We ran LAK on r2SCAN geometries on an O atom (bonded to 3 In; 2.27 Å from the defect) at interstitial H (charge +1; as a hydroxyl; nearest metals In at 2.4 Å, In at 2.6 Å, Ga at 2.9 Å, In at 3.0 Å and Ga at 3.1 Å) in InGaZnO$_{4}$ in the amorphous state (remark: such values missed their lab check; a learned potential made the glass) and found that its ¹⁷O quadrupole coupling C_Q (eQV_zz/h) is 4.03 MHz. When an O atom (bonded to 2 In and 1 Ga; 3.20 Å from the defect) at interstitial H (charge -1; as a hydroxyl; nearest metals Ga at 2.5 Å, In at 2.6 Å, In at 2.7 Å, Ga at 2.8 Å and In at 3.1 Å) in a-InGaZnO (In:Ga:Zn = 4:1:1) is calculated with LAK on r2SCAN geometries (remark: such values missed their lab check; a learned potential made the glass; metals trap two of the electrons, and in HSE06 such forms are almost never as stable as charge +1; includes a lasting rearrangement of the glass), the ¹⁷O quadrupole coupling C_Q (eQV_zz/h) is 4.10 MHz. We ran DFT (r2SCAN) on an O atom (bonded to 2 In and 2 Zn; 3.44 Å from the defect) at interstitial H (charge -1; as H on metal; nearest metals Ga at 1.6 Å, Zn at 2.0 Å, In at 2.7 Å, Zn at 3.0 Å and Zn at 3.3 Å) in a-InGaZnO (In:Ga:Zn = 4:2:3) (remark: such values missed their lab check; a learned potential made the glass; usually not the lowest form at this charge; the sign means little, as η is near 1) and found that its ¹⁷O quadrupole coupling C_Q (eQV_zz/h) is -2.14 MHz and its asymmetry η$_{Q}$ of the quadrupole coupling tensor is 0.98. We ran LAK on r2SCAN geometries on an O atom (bonded to 1 In, 1 Ga and 2 Zn; 2.72 Å from the defect) at interstitial H (charge +1; as a hydroxyl; nearest metals Zn at 2.2 Å, Zn at 2.3 Å, Zn at 2.4 Å, In at 2.8 Å and In at 2.9 Å) in a-InGaZnO (In:Ga:Zn = 5:1:6) (remark: such values missed their lab check; a learned potential made the glass) and found that its ¹⁷O quadrupole coupling C_Q (eQV_zz/h) is -2.27 MHz. We ran DFT (r2SCAN) on an O atom (bonded to 3 Ga; 2.98 Å from the defect) at an O vacancy (charge +2; the missing O was bonded to 3 Ga; nearest metals Ga at 1.8 Å, Ga at 2.1 Å, Ga at 2.3 Å, In at 2.8 Å and Ga at 3.3 Å) in a-InGaZnO (In:Ga:Zn = 1:4:1) (remark: such values missed their lab check; a learned potential made the glass; includes a lasting rearrangement of the glass) and found that its ¹⁷O quadrupole coupling C_Q (eQV_zz/h) is 6.05 MHz and its asymmetry η$_{Q}$ of the quadrupole coupling tensor is 0.54. When an O atom (bonded to 1 In and 3 Zn; 2.48 Å from the defect) at an O vacancy holding one H (charge -1; as H on metal; the missing O was bonded to 1 In, 1 Ga and 1 Zn; nearest metals Ga at 1.7 Å, In at 2.1 Å, Zn at 2.5 Å, Ga at 2.9 Å and Ga at 3.1 Å) in a-InGaZnO (In:Ga:Zn = 1:2:1) is calculated with HSE06 on r2SCAN geometries (remark: such values missed their lab check; a learned potential made the glass; it may ionize in a larger cell; metals trap two of the electrons, and in HSE06 such forms are almost never as stable as charge +1), the ¹⁷O quadrupole coupling C_Q (eQV_zz/h) is 2.12 MHz. When an O atom (bonded to 4 In at 2.14 to 2.60 Å) in In-Zn-O in the amorphous phase (In:Zn at. ratio 1:1) (pristine structure from quench run 1) is calculated with r2SCAN with semicore states (remark: such values missed their lab check; a learned potential made the glass), the ¹⁷O quadrupole coupling C_Q (eQV_zz/h) is -2.57 MHz. We ran LAK on r2SCAN geometries on an O atom (bonded to 3 Zn; 2.98 Å from the defect) at an O vacancy holding one H (charge -1; as H on metal; the missing O was bonded to 4 Zn; nearest metals Zn at 1.1 Å, Zn at 1.6 Å, Zn at 2.2 Å, Zn at 3.2 Å and Zn at 3.3 Å) in a-InGaZnO (In:Ga:Zn = 1:1:4) (remark: such values missed their lab check; a learned potential made the glass; metals trap two of the electrons, and in HSE06 such forms are almost never as stable as charge +1; includes a lasting rearrangement of the glass) and found that its ¹⁷O quadrupole coupling C_Q (eQV_zz/h) is 4.03 MHz. We ran DFT (r2SCAN) on an O atom (bonded to 4 In; 3.44 Å from the defect) at interstitial H (charge -1; as H on metal; nearest metals In at 2.0 Å, In at 2.0 Å, In at 2.7 Å, In at 3.1 Å and In at 3.2 Å) in In-Zn-O in the amorphous phase (In:Zn at. ratio 5:1) (remark: such values missed their lab check; a learned potential made the glass; usually not the lowest form at this charge; includes a lasting rearrangement of the glass) and found that its ¹⁷O quadrupole coupling C_Q (eQV_zz/h) is -2.44 MHz and its asymmetry η$_{Q}$ of the quadrupole coupling tensor is 0.66. When an O atom (bonded to 3 Ga; 2.82 Å from the defect) at an O vacancy (charge 0; the missing O was bonded to 3 Ga; nearest metals Ga at 1.5 Å, Ga at 1.7 Å, Ga at 2.0 Å, Ga at 2.8 Å and Ga at 3.1 Å) in Ga$_{2}$O$_{3}$ in the amorphous state is calculated with HSE06 on r2SCAN geometries (remark: such values missed their lab check; a learned potential made the glass), the ¹⁷O quadrupole coupling C_Q (eQV_zz/h) is 3.85 MHz. We ran HSE06 on r2SCAN geometries on an O atom (bonded to 4 Zn at 1.93 to 2.08 Å) in Ga-Zn-O in the amorphous phase (Ga:Zn at. ratio 1:2) (pristine structure from quench run 1) (remark: such values missed their lab check; a learned potential made the glass; the sign means little, as η is near 1) and found that its ¹⁷O quadrupole coupling C_Q (eQV_zz/h) is 2.14 MHz. We ran DFT (r2SCAN) on an O atom (bonded to 2 In and 1 Ga; 3.24 Å from the defect) at an O vacancy holding two H (charge 0; as two H on metals; the missing O was bonded to 1 In and 2 Ga; nearest metals Ga at 1.8 Å, In at 2.1 Å, Ga at 2.5 Å, Zn at 3.3 Å and Ga at 3.4 Å) in amorphous In-Ga-Zn oxide (In:Ga:Zn = 2:3:1) (remark: such values missed their lab check; a learned potential made the glass) and found that its ¹⁷O quadrupole coupling C_Q (eQV_zz/h) is 5.31 MHz and its asymmetry η$_{Q}$ of the quadrupole coupling tensor is 0.26. When an O atom (bonded to 5 In; to 4 In without the defect; 3.86 Å from the defect) at interstitial H (charge +1; as a hydroxyl; nearest metals Ga at 2.4 Å, In at 2.6 Å, In at 2.9 Å, In at 3.1 Å and In at 3.3 Å) in amorphous In-Ga-Zn oxide (In:Ga:Zn = 10:1:1) is calculated with DFT (r2SCAN) (remark: such values missed their lab check; a learned potential made the glass; includes a lasting rearrangement of the glass; the sign means little, as η is near 1), the ¹⁷O quadrupole coupling C_Q (eQV_zz/h) is -1.38 MHz and the asymmetry η$_{Q}$ of the quadrupole coupling tensor is 0.92. We ran DFT (r2SCAN) on an O atom (of a hydroxyl; neighbours Zn at 2.05 Å (which has 4 O), In at 2.39 Å (4 O), In at 2.64 Å (6 O); H at 0.977 Å; 0.98 Å from the defect) at interstitial H (charge -1; as a hydroxyl; nearest metals Zn at 2.3 Å, Zn at 2.5 Å, In at 2.6 Å, In at 2.6 Å and In at 2.9 Å) in a-InGaZnO (In:Ga:Zn = 3:1:2) (remark: such values missed their lab check; a learned potential made the glass; it may ionize in a larger cell; metals trap two of the electrons, and in HSE06 such forms are almost never as stable as charge +1) and found that its ¹⁷O quadrupole coupling C_Q (eQV_zz/h) is -5.57 MHz and its asymmetry η$_{Q}$ of the quadrupole coupling tensor is 0.73. When an O atom (bonded to 2 In and 1 Ga; 2.26 Å from the defect) at an O vacancy (charge +2; the missing O was bonded to 1 In and 2 Ga; nearest metals Ga at 2.3 Å, In at 2.5 Å, Ga at 2.6 Å, In at 3.1 Å and In at 3.6 Å) in a-InGaZnO (In:Ga:Zn = 2:1:1) is calculated with LAK on r2SCAN geometries (remark: such values missed their lab check; a learned potential made the glass), the ¹⁷O quadrupole coupling C_Q (eQV_zz/h) is 5.35 MHz. We ran LAK on r2SCAN geometries on an O atom (bonded to 4 In; 3.28 Å from the defect) at an O vacancy holding two H (charge 0; as two H on metals; the missing O was bonded to 4 In; nearest metals In at 2.1 Å, In at 2.4 Å, In at 2.7 Å, In at 2.8 Å and In at 3.5 Å) in amorphous In2O3 (remark: such values missed their lab check; a learned potential made the glass; includes a lasting rearrangement of the glass) and found that its ¹⁷O quadrupole coupling C_Q (eQV_zz/h) is -2.02 MHz.